Calculated properties

glassy Ge0.06Sb0.32Te0.12S0.5; DFT (r2SCAN) (remark: a learned potential made the glass); ε(0): 18.5
amorphous Si59Y30Al11 oxynitride with 34% N; r²SCAN with HSE06's shift (remark: a learned potential made the glass); calculated optical band gap E_g from the Tauc plot: 4.87 eV; optical constant n at 633 nm: 1.865
glassy SiBOxNy (Si:B = 83:17, O:N = 40:60); r²SCAN with HSE06's shift (remark: a learned potential made the glass); calculated optical band gap E_g from the Tauc plot: 4.85 eV; optical constant n at 633 nm: 1.815
glassy Zr0.5Ti0.45Bi0.05O1.975; r²SCAN+rVV10 (remark: a learned potential made the glass); mass per unit volume: 5.151 g/cm^3; Young modulus: 140 GPa; cation coordination number (mean): 6.24; mean bond length ⟨d⟩: 2.071 angstrom; formation energy: -3.41 eV/atom
glassy H-B-N-C (22 at.% B, 22 at.% N and 8 at.% C, balance H, mass density 1.651 g cm⁻³); r²SCAN+rVV10 (remark: a learned potential made the glass); Young modulus: 80.9 GPa; average number of nearest neighbors per atom: 3.47; mean bond length ⟨d⟩: 1.494 angstrom; formation energy: -0.496 eV/atom; pressure (p): 3.7 GPa
glassy Sn0.5Ge0.3W0.2O2.2; r²SCAN with HSE06's shift (remark: a learned potential made the glass); calculated optical band gap E_g from the Tauc plot: 3.62 eV; optical constant n at 633 nm: 1.881
glassy Si0.545Al0.405Ti0.05O1.798; DFT (r2SCAN) (remark: a learned potential made the glass); formation energy: -2.976 eV/atom
glassy As0.5P0.08Se0.42; r²SCAN+rVV10 (remark: a learned potential made the glass); mass per unit volume: 4.400 g/cm^3; Young modulus: 19.0 GPa; average number of nearest neighbors per atom: 2.59; mean bond length ⟨d⟩: 2.427 angstrom; formation energy: 0.0261 eV/atom
glassy HfAlLaOxNy (Hf:Al:La = 90:5:5, O:N = 50:50); r²SCAN+rVV10 (remark: a learned potential made the glass); mass per unit volume: 9.605 g/cm^3; Young modulus: 168 GPa; cation coordination number (mean): 5.77; mean bond length ⟨d⟩: 2.145 angstrom; formation energy: -2.69 eV/atom
amorphous Si50.5Al40.5Ti9 oxide; hybrid DFT (HSE06) (remark: a learned potential made the glass); calculated E_g (with band tails): 4.28 eV
glassy B-C-H (35 at.% C and 10 at.% H, balance B, mass density 2.735 g cm⁻³); r²SCAN+rVV10 (remark: a learned potential made the glass); Young modulus: 455 GPa; average number of nearest neighbors per atom: 4.93; mean bond length ⟨d⟩: 1.661 angstrom; formation energy: 0.376 eV/atom; pressure (p): 22 GPa
amorphous Zn70W20In10 oxide; r²SCAN+rVV10 (remark: a learned potential made the glass); mass per unit volume: 6.075 g/cm^3; Young modulus: 70.0 GPa; cation coordination number (mean): 4.58; mean bond length ⟨d⟩: 1.979 angstrom; formation energy: -1.80 eV/atom
glassy As0.25Sb0.36Te0.14Se0.25; r²SCAN with HSE06's shift (remark: a learned potential made the glass); optical constant n at 1550 nm: 4.457
amorphous Hf52Al48 oxide; DFT (r2SCAN) (remark: a learned potential made the glass); ε(0): 14.8
amorphous C89H11 at 3.221 g/cm³; r²SCAN+rVV10 (remark: a learned potential made the glass); Young modulus: 825 GPa; average number of nearest neighbors per atom: 3.86; mean bond length ⟨d⟩: 1.519 angstrom; formation energy: 0.541 eV/atom; pressure (p): 23 GPa
glassy In0.2Ge0.27Te0.17Se0.36; r²SCAN with HSE06's shift (remark: a learned potential made the glass); optical constant n at 1550 nm: 3.840
glassy Ge0.05Te0.52S0.43; r²SCAN with HSE06's shift (remark: a learned potential made the glass); optical constant n at 1550 nm: 3.904
amorphous Fe76B24; DFT (r2SCAN) (remark: a learned potential made the glass); mass per unit volume: 7.269 g/cm^3; average number of nearest neighbors per atom: 12.1; mean bond length ⟨d⟩: 2.452 angstrom; formation energy: 0.00625 eV/atom
glassy Sb–Se (50 at.% Sb and 50 at.% Se); r²SCAN+rVV10 (remark: a learned potential made the glass); mass per unit volume: 5.423 g/cm^3; Young modulus: 21.6 GPa; average number of nearest neighbors per atom: 2.66; formation energy: -0.128 eV/atom
glassy As0.2Sb0.41Te0.27S0.12; r²SCAN+rVV10 (remark: a learned potential made the glass); mass per unit volume: 5.496 g/cm^3; Young modulus: 22.8 GPa; average number of nearest neighbors per atom: 2.74; mean bond length ⟨d⟩: 2.740 angstrom; formation energy: 0.0184 eV/atom
glassy Ti0.61Bi0.39O1.805; r²SCAN with HSE06's shift (remark: a learned potential made the glass); calculated optical band gap E_g from the Tauc plot: 3.65 eV; optical constant n at 633 nm: 2.450
amorphous Si19Sb8Se64.2Te8.8; r²SCAN+D3 (remark: a learned potential made the glass); calculated band gap excluding tail states: 1.66 eV
amorphous Ga43In31Zn26 oxide; DFT (r2SCAN) (remark: a learned potential made the glass); ε(0): 13.2
glassy Ge0.07Sb0.35Se0.08S0.5; r²SCAN+rVV10 (remark: a learned potential made the glass); mass per unit volume: 4.060 g/cm^3; Young modulus: 18.6 GPa; average number of nearest neighbors per atom: 2.55; mean bond length ⟨d⟩: 2.482 angstrom; formation energy: -0.203 eV/atom